Calculated properties

When Bi on the Cd site (BiCd) in wurtzite cadmium(II) selenide is calculated with DD-RSH-CAM (remark: a further charge may be stable; a charge may not be stable), the highest stable charge is 2 e.
When Ge on Zr's site next to Sc on Zr's site in monoclinic ZrO2 (space group P21/c) (charge 0, spin 1/2, about C1 symmetry) is calculated with r2SCAN on HSE06 geometries (remark: a lower, rearranged state exists), the net spin on all the Ge atoms is -0.01 electrons, the net spin on all the O atoms is 1.03 electrons, the net spin on all the Sc atoms is 0.00 electrons and the net spin on all the Zr atoms is -0.02 electrons.
When the etch reaction MnCl2(s) + CH3SH(g) → MnCl(SCH3)(g) + HCl(g) of bulk MnCl2 (space group R-3m) is calculated with rev-vdW-DF2//r2SCAN+rVV10 (remark: only r2SCAN+rVV10 has a lab check's verdict), the overall reaction energy per atom removed is 2.55 eV.
We ran r2SCAN+rVV10 on H2O2 adsorbed on hydroxylated wurtzite ZnO(0001), with 5.6 bridging OH per nm² (coverage 0.92 per nm², intact) (remark: not checked against measurements; the slab has an unscreened polarization field; at best metastable, as a reacted form is lower in r2SCAN+rVV10; a bond of the surface opens) and found that its adsorption energy (negative if bound) is -1.61 eV.
When H⁺ release from aqueous [Sr(C<sub>4</sub>H<sub>5</sub>O<sub>6</sub>)(H<sub>2</sub>O)<sub>7</sub>]⁺ with elimination of H<sub>2</sub>O to form dissolved [Sr(C<sub>4</sub>H<sub>4</sub>O<sub>6</sub>)(H<sub>2</sub>O)<sub>6</sub>] (ligand, in any protonation state: L-tartrate) is calculated with ωB97M-V/SMD//B3LYP-D4 with 12 explicit outer waters (remark: this method missed its lab check; the method's mean absolute error on like measurements is 1.6 log units), the pKa at 25 °C is 4.4 and the standard Gibbs energy of reaction at 25 °C is 25.1 kJ/mol.
We ran B2GP-PLYP-D3(BJ)//ωB97X-D3(BJ) on the gas-phase dissociative ionization e⁻ + Y(vinyl)3 → Y(vinyl)2 + C2H3⁺ + 2 e⁻ (remark: not checked against measurements) and found that its thermochemical threshold energy at 0 K is 12.09 eV.
We ran r2SCAN on an O atom (bonded to 4 Zn; 3.37 Å from the defect) at an O vacancy with one H 2.7 Å away (charge -1; as H on metal; the missing O was bonded to 1 In, 1 Ga and 1 Zn; the metals nearest to the vacant site are Zn at 1.8 Å, In at 1.8 Å, In at 2.8 Å, In at 2.9 Å and Ga at 3.1 Å) in amorphous In-Ga-Zn oxide (In:Ga:Zn = 4:2:3) (remark: not checked against measurements; a learned potential made the glass; metals trap two of the electrons, and in HSE06 such forms are almost never as stable as charge +1; without the cell's charged background, about 0.2 eV higher per unit of positive charge; with the core hole its sign may differ) and found that its initial-state O 1s binding-energy shift (relative to its element's mean in the defect-free film) is -0.28 eV and its initial-state O 1s binding-energy shift (relative to the same atom without the defect) is 0.10 eV.
When In substitutional at the Mo site of freestanding single-layer 2H-MoTe<sub>2</sub> is calculated with HSE06 (remark: r2SCAN+rVV10 and HSE06 give different structures; such sites, shapes and spins missed their lab check), the distance from the In atom to its nearest neighbour, Te (charge +1) is 2.85 Å and the Bader charge of the In atom (charge +1) is 0.81 e.
We ran DD-RSH-CAM on Sr on the Ga site (SrGa) in zinc blende gallium(III) antimonide (space group F-43m) (remark: an unsure finite-size correction; not converged with the cell's size; spin-orbit coupling matters here, and is left out; a charge may not be stable; this method missed its lab check) and found that its transition level above valence band (+1/0) is 0.14 eV and its transition level below conduction band (+1/0) is 0.87 eV.
We ran r2SCAN on the O self-interstitial (O<sub>i</sub>) in hafnium(IV) oxide (space group Pca2<sub>1</sub>) (spin-polarized, total moment 0 μB at charge state +2 and 1 μB at charge state +1, not the lowest-energy structure but a metastable one at charge state +1) (remark: a lower electronic state was found; one charge is never the lowest (negative U); the carrier changes its orbital on the way; such barriers missed their lab check, and real ones can be far lower) and found that its Marcus capture barrier (electron capture at charge +2) is 0.27 eV, its classical capture barrier from the configuration-coordinate curves (hole capture at charge +1) is 0.12 eV and its Marcus capture barrier (hole capture at charge +1) is 0.17 eV.
We ran PBEsol on the Be–vacancy pair moving on the In sublattice in cubic indium monophosphide (space group F-43m) (path: the lowest for long-range travel, charge -4) (remark: the pair may not be bound; the same calculation in r2SCAN missed its lab check) and found that its lowest principal value of the saddle's elastic dipole less the ground state's orientation average (positive if it expands the crystal) is -1.1 eV, its middle principal value of the saddle's elastic dipole less the ground state's orientation average (positive if it expands the crystal) is 3.3 eV and its highest principal value of the saddle's elastic dipole less the ground state's orientation average (positive if it expands the crystal) is 6.6 eV.
When an O atom (bonded to 3 Ga; 3.42 Å from the defect) at an O vacancy holding one H (charge +1; as H on metal; the missing O was bonded to 3 Ga; nearest metals Ga at 2.0 Å, Ga at 2.0 Å, Ga at 2.2 Å, Ga at 3.1 Å and Ga at 3.3 Å) in amorphous Ga2O3 is calculated with LAK on r2SCAN geometries (remark: such values missed their lab check; a learned potential made the glass), the quadrupole coupling C_Q of ¹⁷O is 4.65 MHz.